Relaxed structures from a DFT study of an O vacancy near the interface of SiO2 on the polar faces of 4H-SiC (model 3)

They can include metastable forms and reference structures, such as a clean host or a free molecule. Learned potentials proposed many of the starting structures, and made any amorphous part.

A periodic cell (C182H16O123Si238, charge -2), relaxed in HSE06:
559
Lattice="10.6704 11.089 0 -11.524 11.089 0 -0.2774 0.1456 26.3739" pbc="T T T"
C 4.108 4.485 0.631
C 3.273 7.471 0.587
C 3.697 15.602 0.621
C 2.843 18.592 0.603
C -0.973 3.013 0.743
C 5.504 9.64 0.689
C -5.592 9.662 0.69
C -0.389 11.148 0.749
C -3.49 11.888 0.669
C 7.599 11.878 0.685
C -6.502 12.618 0.721
C 4.598 12.619 0.705
C -1.395 14.109 0.736
C -4.401 14.856 0.691
C 6.705 14.859 0.681
C 0.031 0.057 0.765
C 1.951 2.184 0.768
C 1.148 5.22 0.758
C -1.805 5.97 0.804
C -4.785 6.721 0.769
C 6.305 6.706 0.777
C 0.331 8.174 0.796
C -2.586 8.981 0.823
C 8.51 8.979 0.818
C -8.693 10.419 0.847
C 2.41 10.412 0.834
C 1.529 13.277 0.75
C 0.727 16.317 0.755
C -2.232 17.061 0.792
C -0.096 19.267 0.805
Si 3.285 13.849 1.237
Si -2.254 4.245 1.329
Si 2.86 5.738 1.277
Si 5.002 7.937 1.307
Si -6.087 7.954 1.306
Si -6.916 10.891 1.298
Si 4.185 10.884 1.282
Si -1.751 12.359 1.278
Si 9.337 12.354 1.286
Si -4.791 13.119 1.318
Si 6.306 13.12 1.313
Si -7.817 13.839 1.262
Si 0.3 14.592 1.343
Si -2.683 15.336 1.324
Si -5.689 16.07 1.318
Si 5.422 16.079 1.311
Si 2.437 16.842 1.276
Si 0.721 3.5 1.351
Si -0.108 6.459 1.375
Si -3.069 7.209 1.359
Si 2.032 8.655 1.367
Si -0.868 9.451 1.409
Si -3.92 10.192 1.367
Si 7.17 10.18 1.371
Si -0.536 17.549 1.374
Si -3.502 18.294 1.352
Si 1.597 19.756 1.39
Si -1.301 20.537 1.418
Si -9.907 11.637 1.637
Si 1.198 11.636 1.621
C 0.743 3.499 3.24
C -2.246 4.238 3.221
C 2.88 5.73 3.187
C -3.083 7.219 3.24
C -6.09 7.947 3.202
C 5.005 7.94 3.204
C -3.931 10.167 3.24
C 7.164 10.161 3.243
C -6.933 10.89 3.209
C 4.167 10.889 3.198
C -1.796 12.368 3.201
C 9.299 12.366 3.208
C -4.799 13.111 3.205
C 6.297 13.113 3.202
C -7.807 13.848 3.182
C 3.294 13.855 3.165
C 0.319 14.591 3.233
C -2.673 15.328 3.217
C -5.671 16.068 3.205
C 5.431 16.074 3.199
C 2.455 16.826 3.184
C -3.511 18.305 3.236
C -0.1 6.461 3.257
C 2.039 8.666 3.257
C -0.92 9.429 3.285
C -0.528 17.55 3.256
C 1.609 19.759 3.272
C -1.35 20.516 3.292
C -9.914 11.633 3.425
C 1.187 11.635 3.411
Si 2.454 4.003 3.837
Si -3.523 5.477 3.842
Si 4.579 6.216 3.837
Si 5.871 11.387 3.846
Si -3.086 13.6 3.838
Si 8.008 13.6 3.84
Si -6.091 14.344 3.827
Si 5.007 14.348 3.819
Si 2.03 15.094 3.829
Si -3.952 16.565 3.841
Si 4.156 17.309 3.834
Si 0.306 1.795 3.914
Si -0.536 4.738 3.865
Si 1.608 6.946 3.873
Si -1.372 7.7 3.881
Si -4.376 8.437 3.85
Si 6.718 8.432 3.85
Si -7.357 9.171 3.868
Si 3.74 9.17 3.861
Si 0.768 9.887 3.943
Si -2.218 10.655 3.872
Si 8.875 10.653 3.877
Si -5.225 11.388 3.851
Si -8.184 12.137 3.897
Si 2.917 12.14 3.883
Si -0.116 12.884 3.906
Si -0.962 15.827 3.862
Si 1.18 18.036 3.876
Si -1.802 18.786 3.884
Si 0.336 20.976 3.955
C 2.46 4 5.736
C -3.521 5.476 5.733
C 4.585 6.216 5.731
C -4.377 8.43 5.741
C 6.72 8.427 5.741
C -5.224 11.384 5.741
C 5.873 11.383 5.737
C -3.088 13.602 5.733
C 8.008 13.601 5.735
C -6.083 14.344 5.723
C 5.014 14.346 5.716
C 2.035 15.091 5.73
C -3.948 16.564 5.734
C 4.159 17.307 5.728
C 0.318 1.788 5.79
C -0.527 4.74 5.755
C 1.61 6.952 5.762
C -1.378 7.697 5.768
C -7.359 9.174 5.759
C 3.738 9.174 5.753
C 0.761 9.902 5.813
C -2.229 10.649 5.761
C 8.867 10.647 5.766
C -8.197 12.134 5.778
C 2.903 12.135 5.767
C -0.107 12.878 5.782
C -0.953 15.83 5.753
C 1.183 18.041 5.765
C -1.806 18.784 5.771
C 0.332 20.99 5.824
Si 6.295 13.11 6.348
Si -5.659 16.073 6.35
Si 5.438 16.073 6.348
Si 0.756 3.515 6.388
Si -2.235 4.243 6.357
Si 2.886 5.722 6.376
Si -0.096 6.466 6.388
Si -3.09 7.201 6.365
Si -6.083 7.936 6.372
Si 5.013 7.936 6.371
Si 2.041 8.67 6.409
Si -0.953 9.416 6.41
Si -3.94 10.15 6.369
Si 7.154 10.148 6.37
Si -6.926 10.894 6.386
Si 4.171 10.894 6.38
Si -9.915 11.642 6.409
Si 1.185 11.643 6.402
Si -1.811 12.375 6.381
Si 9.284 12.373 6.385
Si -4.8 13.111 6.351
Si -7.784 13.863 6.372
Si 3.314 13.863 6.367
Si 0.331 14.604 6.384
Si -2.661 15.332 6.357
Si 2.46 16.81 6.375
Si -0.523 17.553 6.391
Si -3.517 18.289 6.368
Si 1.613 19.758 6.414
Si -1.383 20.503 6.416
C -2.225 4.246 8.233
C -3.083 7.201 8.243
C -4.802 13.106 8.229
C 6.294 13.105 8.226
C -7.79 13.86 8.249
C 3.308 13.86 8.242
C -2.651 15.336 8.235
C -5.66 16.073 8.232
C 5.436 16.072 8.229
C -3.509 18.29 8.248
C 0.762 3.513 8.272
C 2.883 5.723 8.261
C -0.089 6.474 8.272
C -6.087 7.932 8.255
C 5.011 7.932 8.254
C 2.036 8.674 8.291
C -0.952 9.419 8.294
C -3.94 10.14 8.252
C 7.157 10.138 8.254
C -6.934 10.89 8.263
C 4.164 10.89 8.256
C -9.919 11.642 8.298
C 1.179 11.643 8.289
C -1.807 12.369 8.251
C 9.29 12.367 8.256
C 0.336 14.602 8.268
C 2.456 16.812 8.261
C -0.516 17.563 8.277
C 1.609 19.762 8.298
C -1.379 20.507 8.302
Si -3.941 3.75 8.83
Si -4.366 14.841 8.833
Si 2.041 2.282 8.919
Si -0.95 3.002 8.873
Si 4.153 4.489 8.886
Si 1.181 5.239 8.911
Si -1.797 5.978 8.876
Si -4.788 6.71 8.862
Si 6.309 6.711 8.864
Si 3.307 7.438 8.919
Si 0.331 8.196 8.943
Si -2.653 8.913 8.914
Si -5.65 9.655 8.881
Si 5.444 9.656 8.883
Si -8.639 10.4 8.917
Si 2.459 10.402 8.914
Si -0.534 11.146 8.927
Si 10.562 11.145 8.932
Si -3.512 11.87 8.86
Si 7.581 11.869 8.86
Si -6.519 12.624 8.87
Si 4.576 12.623 8.869
Si 1.615 13.371 8.916
Si -1.375 14.09 8.874
Si 3.726 15.575 8.885
Si 0.755 16.325 8.914
Si -2.223 17.066 8.88
Si 2.881 18.524 8.922
Si -0.097 19.282 8.948
Si -3.081 20.003 8.921
C -0.948 2.99 10.746
C -3.935 3.752 10.688
C -4.78 6.712 10.734
C -3.517 11.857 10.727
C 7.577 11.855 10.726
C -6.529 12.622 10.748
C 4.567 12.621 10.744
C -1.372 14.079 10.747
C -4.359 14.842 10.692
C -5.204 17.802 10.735
C -0.114 0.064 10.837
C 4.146 4.488 10.773
C 1.177 5.242 10.803
C -1.778 5.982 10.755
C 3.3 7.431 10.818
C -2.645 8.901 10.816
C -5.655 9.648 10.76
C 5.443 9.647 10.761
C -8.643 10.405 10.805
C 2.457 10.406 10.796
C -0.543 11.152 10.824
C -9.478 13.378 10.822
C 1.62 13.378 10.811
C 3.717 15.575 10.77
C 0.751 16.329 10.808
C -2.203 17.07 10.76
C 2.872 18.519 10.826
C -3.068 19.991 10.828
C 0.337 8.21 10.852
C -0.09 19.296 10.863
Si -2.218 4.246 11.301
Si -5.226 4.982 11.294
Si -4.798 13.108 11.274
Si 6.292 13.107 11.273
Si -2.638 15.333 11.306
Si -5.648 16.074 11.298
Si 0.738 3.519 11.406
Si -3.074 7.157 11.426
Si -6.073 7.915 11.382
Si 5.023 7.916 11.383
Si -3.94 10.135 11.377
Si 7.152 10.136 11.384
Si -6.925 10.89 11.383
Si 4.168 10.891 11.393
Si -9.918 11.649 11.434
Si 1.179 11.649 11.432
Si -1.85 12.38 11.43
Si 9.238 12.382 11.424
Si 0.317 14.6 11.415
Si -3.499 18.244 11.431
Si 2.873 5.705 11.469
Si -0.086 6.482 11.457
Si -9.046 8.695 11.489
Si 2.051 8.701 11.488
Si -0.951 9.437 11.506
Si -7.761 13.869 11.464
Si 3.333 13.863 11.471
Si 2.446 16.787 11.476
Si -0.511 17.562 11.465
Si -1.375 20.525 11.513
C -2.189 4.257 13.118
C -5.242 4.987 13.104
C -4.805 13.087 13.079
C 6.289 13.085 13.077
C -2.61 15.345 13.124
C -5.666 16.079 13.109
C 5.031 7.879 13.248
C -3.957 10.111 13.246
C 0.709 3.526 13.281
C -3.071 7.104 13.345
C -6.067 7.881 13.251
C 7.142 10.11 13.252
C -6.907 10.885 13.261
C 4.191 10.885 13.265
C -9.917 11.685 13.312
C 1.175 11.682 13.283
C 9.184 12.395 13.345
C 0.288 14.607 13.285
C -3.493 18.195 13.348
C 2.864 5.681 13.417
C -0.062 6.494 13.367
C -9.013 8.727 13.42
C 2.084 8.728 13.397
C -0.955 9.46 13.435
C -1.906 12.395 13.354
C -7.725 13.875 13.435
C 3.371 13.868 13.425
C 2.44 16.767 13.427
C -0.485 17.575 13.381
C -1.367 20.552 13.467
Si 0.238 1.806 13.832
Si -2.822 2.659 13.844
Si 6.741 8.35 13.831
Si -4.353 8.352 13.824
Si -5.197 11.421 13.755
Si 5.891 11.423 13.769
Si -3.233 13.743 13.846
Si -0.586 4.772 13.881
Si -3.564 5.264 13.861
Si 4.63 6.143 13.855
Si -8.161 12.118 13.904
Si -0.165 12.875 13.858
Si -5.869 14.394 13.872
Si 5.211 14.386 13.867
Si -0.999 15.839 13.895
Si -3.983 16.353 13.864
Si 4.207 17.226 13.851
Si 2.392 3.924 14.023
Si 1.652 7.018 14.019
Si -1.382 7.697 13.99
Si -7.237 9.161 13.951
Si 3.852 9.167 13.951
Si -2.311 10.661 13.984
Si 8.777 10.664 13.988
Si 2.912 12.106 13.95
Si 1.97 14.99 14.045
Si 1.228 18.086 14.03
Si -1.808 18.771 14.004
Si -10.288 9.999 14.057
Si 0.798 10.01 14.081
C -3.941 3.733 15.08
C -4.359 14.82 15.084
O 0.097 1.884 15.443
O -4.383 8.249 15.447
O -5.088 11.638 15.368
O 6.058 11.662 15.376
O -0.895 4.834 15.508
O -6.233 5.937 15.459
O 4.834 5.919 15.463
H -1.406 7.666 15.47
O 6.731 8.237 15.45
O -8.099 11.936 15.525
O 2.949 11.951 15.528
O -0.303 12.97 15.457
O -1.314 15.912 15.519
H -1.83 18.747 15.485
O 1.779 7.213 15.641
O -6.858 9.137 15.578
O 4.27 9.115 15.56
O -2.654 10.682 15.613
O 8.476 10.679 15.619
O 2.064 3.639 15.651
O 0.928 10.244 15.659
O -10.082 10.258 15.7
O 1.652 14.726 15.659
O 1.355 18.306 15.663
H -3.942 3.724 16.165
H -4.356 14.816 16.169
Si -3.995 11.103 16.431
Si 7.128 11.101 16.447
Si 1.023 2.669 16.503
Si -5.536 8.733 16.472
Si 5.572 8.734 16.476
Si 0.691 13.652 16.544
Si -9.125 11.27 16.58
Si 2.15 11.048 16.811
Si -0.57 4.913 17.093
Si 4.686 6.054 17.062
Si -0.961 15.923 17.102
Si 4.291 17.122 17.057
Si 1.844 6.85 17.22
O 6.331 9.936 17.25
Si 1.442 17.852 17.216
O -4.796 9.944 17.256
O -9.814 12.552 17.316
O -3.659 12.304 17.435
O 1.385 12.505 17.37
O 0.031 3.46 17.496
O 0.592 5.915 17.454
O 3.155 5.954 17.488
O -5.867 7.52 17.483
O 5.261 7.511 17.48
O 7.518 12.265 17.475
O -0.339 14.499 17.498
O 0.164 16.98 17.475
O 2.757 16.978 17.471
O -8.374 10.547 17.799
O -6.079 15.922 17.784
O 5.07 15.931 17.787
O -1.756 5.491 18.033
O -2.149 16.513 18.05
O 1.775 7.949 18.375
O 1.411 18.94 18.416
Si -3.944 12.761 18.934
Si 7.171 12.726 18.966
O 6.555 14.216 18.985
O -4.51 14.271 19.002
Si -5.816 15.208 19.205
Si 5.255 15.152 19.196
Si -8.502 10.533 19.412
Si -1.9 17.358 19.437
O -0.998 18.728 19.413
Si -1.453 6.268 19.459
O -0.566 7.616 19.465
O 3.984 14.276 19.636
Si 0.921 8.293 19.724
O 6.159 11.699 19.694
O -5.021 11.782 19.663
O -2.545 12.659 19.737
O -7.061 14.284 19.68
Si 0.491 19.312 19.709
O -9.928 9.835 19.815
O 8.568 12.741 19.797
O -7.25 9.614 19.9
O -3.362 17.816 19.919
O -2.918 6.668 20.011
O 0.988 9.863 19.97
O 3.643 9.65 20.148
O -8.44 12.023 20.057
O 2.486 12.1 20.222
O -5.111 5.195 20.313
O -5.529 16.35 20.303
O -0.702 5.137 20.369
O 5.873 7.933 20.449
O -1.152 16.321 20.444
O -5.231 7.837 20.533
Si -4.762 17.716 20.718
Si -4.323 6.518 20.775
Si -7.68 13.264 20.784
Si 3.382 13.278 20.797
Si 2.266 10.535 20.932
Si -6.309 8.936 21.029
O 1.469 7.559 21.101
Si 4.727 8.942 21.076
O 0.933 18.753 21.178
Si -5.24 11.695 21.275
Si 5.843 11.653 21.295
Si -2.445 12.714 21.34
Si 8.597 12.8 21.403
O 4.646 12.667 21.631
O -5.486 10.16 21.719
O -6.496 12.617 21.682
Si -0.757 4.487 21.838
O 5.611 10.136 21.795
O -8.623 14.084 21.798
O -1.995 14.179 21.777
O -1.735 3.207 21.875
O -3.914 12.334 21.944
O 2.611 14.241 21.858
Si -1.163 15.546 21.855
O -1.429 11.639 21.966
O 9.701 11.798 22.029
O 7.175 12.297 21.991
O 2.785 5.636 22.118
O 3.966 7.947 22.119
O -7.294 8.196 22.064
O 2.372 16.857 22.141
Si 2.527 7.243 22.273
O -4.372 17.535 22.289
Si 2.038 18.424 22.315
O -3.993 6.325 22.357
O 0.668 4.091 22.46
O 0.295 15.281 22.46
Si 2.268 4.216 22.647
Si 1.893 15.402 22.663
O -1.432 5.589 22.796
O -1.963 16.457 22.901
O -2.285 9.542 23.277
O 8.74 9.688 23.286
Si -2.852 5.951 23.424
Si -1.585 10.996 23.425
Si -3.32 17.106 23.416
Si 9.49 11.11 23.462
O 2.053 7.535 23.853
O 1.59 18.747 23.88
O -11.235 11.059 24.137
O -0.137 11.051 24.126
O 2.661 4.154 24.24
O -2.793 18.393 24.227
O 2.257 15.362 24.264
O -2.545 7.216 24.361
Si -3.039 8.719 24.441
O -2.537 11.823 24.43
Si -3.432 19.834 24.426
O -3.286 4.813 24.462
O -4.648 8.72 24.521
O 8.597 11.968 24.497
O -3.986 16.176 24.534
O 6.496 8.581 24.58
O 4.856 15.293 24.624
O 3.995 9.053 24.708
O -7.145 9.162 24.715
O 5.989 11.053 24.687
O -5.204 11.202 24.707
O 6.602 13.478 24.698
O -4.223 13.6 24.672
O -6.319 15.05 24.669
O 4.104 6.336 24.792
O 3.659 17.549 24.79
Si 3.193 7.676 25.032
Si 3.886 4.762 25.129
Si -7.931 7.777 25.067
Si 3.491 15.965 25.131
Si 5.404 9.634 25.207
Si -5.725 9.741 25.207
Si -3.926 12.112 25.184
Si 7.148 12.072 25.206
Si -4.803 14.981 25.213
Si 6.319 14.957 25.197
Si -10.71 11.491 25.587
Si 0.402 11.492 25.562
O 1.363 1.967 25.744
O 0.937 13.064 25.727
O -2.528 9.384 25.815
O 8.582 9.404 25.813
O -9.365 10.556 25.815
O 1.746 10.561 25.804
H -1.214 3.182 26.02
H 0.821 5.358 26.034
H -5.043 6.871 26.049
H 4.33 12.745 25.981
H -6.78 12.75 25.997
H -1.637 14.277 26.013
H 0.401 16.453 26.031
H -2.056 6.136 26.089
H 6.048 6.845 26.058
H 0.052 8.329 26.074
H -2.479 17.229 26.076
H -0.372 19.427 26.083
